With PET-OMat, anharmonic (SCPH), static frequency at 300 K, on a structure that the potential relaxed and DFT didn't, we obtain for AcI3 (actinium iodide) [#11] (temperature: 300) a static ω(Γ) of the lowest optical branch at room temperature (SCPH, MLIP) of 8 1/cm.